DFT results

Within r2SCAN+rVV10, amorphous Si0.75Zr0.25O1.8N0.14 (remark: a learned potential made the glass) is found to have a density of 3.098 g/cm³, a Young's modulus of 85.0 GPa, a mean coordination of the cations of 4.37, a mean bond length of 1.769 Å and a formation energy of -2.96 eV/atom.
amorphous ITZO (Sn:In:Zn = 70:20:10) was studied in r2SCAN with HSE06's shift (remark: a learned potential made the glass), where its refractive index at 633 nm equals 2.097.